Computed values

Ba2NiCuN (space group P4/mmm)
functional: r2SCAN meta-GGA
V_zz at the N nucleus: -2.20 ×10²¹ V/m²
EFG asymmetry parameter η at the N site: 0.00
magnitude of the N quadrupole coupling constant: 1.09 MHz
frequency of the uppermost N NQR line: 0.814 MHz

Ba3TeS2 (space group P-3m1)
functional: r2SCAN+rVV10
V_zz at the Te nucleus: 4.85 ×10²¹ V/m²
EFG asymmetry parameter η at the Te site: 0.00
V_zz at the S nucleus: -0.49 ×10²¹ V/m²
EFG asymmetry parameter η at the S site: 0.00
magnitude of the S quadrupole coupling constant: 0.818 MHz
frequency of the uppermost S NQR line: 0.409 MHz

Ba2TaN3 (space group Cmce)
functional: r2SCAN meta-GGA
V_zz at the Ta nucleus: 11.1 ×10²¹ V/m²
EFG asymmetry parameter η at the Ta site: 0.66
magnitude of the Ta quadrupole coupling constant: 851 MHz
frequency of the uppermost Ta NQR line: 174 MHz

Ca2Au3ZnSi4 (space group P-4m2)
functional: r2SCAN meta-GGA
V_zz at the Ca nucleus: 1.45 ×10²¹ V/m²
EFG asymmetry parameter η at the Ca site: 0.01
magnitude of the Ca quadrupole coupling constant: 1.43 MHz
frequency of the uppermost Ca NQR line: 0.307 MHz
V_zz at the Zn nucleus: -3.42 ×10²¹ V/m²
EFG asymmetry parameter η at the Zn site: 0.00

SrAg2SnS4 (space group I222)
functional: r2SCAN meta-GGA
V_zz at the Sn nucleus: 0.56 ×10²¹ V/m²
EFG asymmetry parameter η at the Sn site: 0.10
V_zz at the S nucleus: 11.2 ×10²¹ V/m²
EFG asymmetry parameter η at the S site: 0.64
magnitude of the S quadrupole coupling constant: 18.8 MHz
frequency of the uppermost S NQR line: 10.0 MHz

YCoPdGe2 (space group I-4m2)
functional: r2SCAN meta-GGA
V_zz at the Y nucleus: -1.21 ×10²¹ V/m²
EFG asymmetry parameter η at the Y site: 0.05
V_zz at the Co nucleus: -0.23 ×10²¹ V/m²
EFG asymmetry parameter η at the Co site: 0.40
magnitude of the Co quadrupole coupling constant: 2.33 MHz
frequency of the uppermost Co NQR line: 0.491 MHz

Ho2NiAs2 (space group P63/mmc)
functional: r2SCAN meta-GGA
V_zz at the Ni nucleus: 3.53 ×10²¹ V/m²
EFG asymmetry parameter η at the Ni site: 0.00
magnitude of the Ni quadrupole coupling constant: 13.8 MHz
frequency of the uppermost Ni NQR line: 6.92 MHz

Sc6MgAl (space group P4/mmm)
functional: r2SCAN meta-GGA
V_zz at the Mg nucleus: -0.30 ×10²¹ V/m²
EFG asymmetry parameter η at the Mg site: 0.00
magnitude of the Mg quadrupole coupling constant: 1.43 MHz
frequency of the uppermost Mg NQR line: 0.430 MHz
V_zz at the Al nucleus: 0.02 ×10²¹ V/m²

VSeS (space group R-3m)
functional: r2SCAN+rVV10
V_zz at the V nucleus: -3.85 ×10²¹ V/m²
EFG asymmetry parameter η at the V site: 0.00
magnitude of the V quadrupole coupling constant: 4.85 MHz
frequency of the uppermost V NQR line: 1.04 MHz
V_zz at the Se nucleus: -13.3 ×10²¹ V/m²
EFG asymmetry parameter η at the Se site: 0.00

Zr2Ni2Cu (space group Immm)
functional: r2SCAN meta-GGA
V_zz at the Zr nucleus: -1.72 ×10²¹ V/m²
EFG asymmetry parameter η at the Zr site: 0.72
magnitude of the Zr quadrupole coupling constant: 7.31 MHz
frequency of the uppermost Zr NQR line: 2.02 MHz
V_zz at the Ni nucleus: 5.08 ×10²¹ V/m²
EFG asymmetry parameter η at the Ni site: 0.36

La3CoAg2 (space group Cmmm)
functional: r2SCAN meta-GGA
V_zz at the Co nucleus: 4.54 ×10²¹ V/m²
EFG asymmetry parameter η at the Co site: 0.70
magnitude of the Co quadrupole coupling constant: 46.1 MHz
frequency of the uppermost Co NQR line: 9.37 MHz
V_zz at the Ag nucleus: -8.76 ×10²¹ V/m²
EFG asymmetry parameter η at the Ag site: 0.04

AgIn5Ga4 (space group P4/mmm)
functional: r2SCAN meta-GGA
V_zz at the Ag nucleus: -0.31 ×10²¹ V/m²
EFG asymmetry parameter η at the Ag site: 0.00

MnPt6Ge (space group P4/mmm)
functional: r2SCAN meta-GGA
V_zz at the Mn nucleus: 0.13 ×10²¹ V/m²
EFG asymmetry parameter η at the Mn site: 0.90
magnitude of the Mn quadrupole coupling constant: 1.06 MHz
frequency of the uppermost Mn NQR line: 0.285 MHz
V_zz at the Ge nucleus: 0.13 ×10²¹ V/m²
EFG asymmetry parameter η at the Ge site: 0.28

K2Pd3S4 (space group Fddd)
functional: r2SCAN meta-GGA
V_zz at the K nucleus: -0.95 ×10²¹ V/m²
EFG asymmetry parameter η at the K site: 0.15
magnitude of the K quadrupole coupling constant: 1.38 MHz
frequency of the uppermost K NQR line: 0.695 MHz
V_zz at the S nucleus: -1.77 ×10²¹ V/m²
EFG asymmetry parameter η at the S site: 0.90

Tl4InCl5 (space group I4)
functional: r2SCAN+rVV10
V_zz at the Tl nucleus: 2.75 ×10²¹ V/m²
EFG asymmetry parameter η at the Tl site: 0.87
V_zz at the In nucleus: -14.1 ×10²¹ V/m²
EFG asymmetry parameter η at the In site: 0.00
magnitude of the In quadrupole coupling constant: 264 MHz
frequency of the uppermost In NQR line: 43.9 MHz

Ba2IrPtN (space group P4/mmm)
functional: r2SCAN+rVV10
V_zz at the Ba nucleus: -16.5 ×10²¹ V/m²
EFG asymmetry parameter η at the Ba site: 0.61
magnitude of the Ba quadrupole coupling constant: 94.4 MHz
frequency of the uppermost Ba NQR line: 50.0 MHz
V_zz at the N nucleus: -4.71 ×10²¹ V/m²
EFG asymmetry parameter η at the N site: 0.00

Ba7In2Se6F8 (space group C2/m)
functional: r2SCAN meta-GGA
V_zz at the In nucleus: -8.99 ×10²¹ V/m²
EFG asymmetry parameter η at the In site: 0.41
magnitude of the In quadrupole coupling constant: 168 MHz
frequency of the uppermost In NQR line: 27.6 MHz

triclinic calcium arsenate fluoride apatite
functional: r2SCAN meta-GGA
V_zz at the F nucleus: -2.47 ×10²¹ V/m²
EFG asymmetry parameter η at the F site: 0.04

YCuSnSe3 (space group P21/m)
functional: r2SCAN+rVV10
V_zz at the Sn nucleus: 2.84 ×10²¹ V/m²
EFG asymmetry parameter η at the Sn site: 0.95

C10H24N2NiO6 (space group C2)
functional: r2SCAN+rVV10
V_zz at the N nucleus: -6.88 ×10²¹ V/m²
EFG asymmetry parameter η at the N site: 0.38
magnitude of the N quadrupole coupling constant: 3.40 MHz
frequency of the uppermost N NQR line: 2.87 MHz
V_zz at the Ni nucleus: -4.78 ×10²¹ V/m²
EFG asymmetry parameter η at the Ni site: 0.02

Sr3AgZn (space group P21/m)
functional: r2SCAN meta-GGA
V_zz at the Ag nucleus: 2.82 ×10²¹ V/m²
EFG asymmetry parameter η at the Ag site: 0.72
V_zz at the Zn nucleus: -3.42 ×10²¹ V/m²
EFG asymmetry parameter η at the Zn site: 0.19
magnitude of the Zn quadrupole coupling constant: 10.1 MHz
frequency of the uppermost Zn NQR line: 3.00 MHz

Tl2SrUF8 (space group Pmmm)
functional: r2SCAN+U
V_zz at the Tl nucleus: 9.23 ×10²¹ V/m²
EFG asymmetry parameter η at the Tl site: 0.97
V_zz at the Sr nucleus: -5.46 ×10²¹ V/m²
EFG asymmetry parameter η at the Sr site: 0.57
magnitude of the Sr quadrupole coupling constant: 40.3 MHz
frequency of the uppermost Sr NQR line: 6.53 MHz

SrCaLaBiO6 (space group P-4n2)
functional: r2SCAN meta-GGA
V_zz at the Sr nucleus: 9.17 ×10²¹ V/m²
EFG asymmetry parameter η at the Sr site: 0.92
magnitude of the Sr quadrupole coupling constant: 67.6 MHz
frequency of the uppermost Sr NQR line: 10.5 MHz
V_zz at the Ca nucleus: -1.09 ×10²¹ V/m²
EFG asymmetry parameter η at the Ca site: 0.00

SrMnCl5 (space group C2/c)
functional: r2SCAN+U+rVV10
V_zz at the Sr nucleus: 7.57 ×10²¹ V/m²
EFG asymmetry parameter η at the Sr site: 0.50
magnitude of the Sr quadrupole coupling constant: 55.8 MHz
frequency of the uppermost Sr NQR line: 9.12 MHz
V_zz at the Mn nucleus: 1.00 ×10²¹ V/m²
EFG asymmetry parameter η at the Mn site: 0.70